Calculated properties

[GFN1-xTB (tight binding)] WTiMoS6 (space group P3m1) (remark: doubtful: it relaxed to a cell whose proportions differ from the given one's by over 8%): elastic tensor component C33 = 77.20 GPa, elastic tensor component C44 = 7.10 GPa, Poisson's ratio (Hill) = 0.305
[PBE] hexagonal MgLaGa (space group No. 189): elastic tensor component C33 = 87.54 GPa, elastic tensor component C44 = 46.75 GPa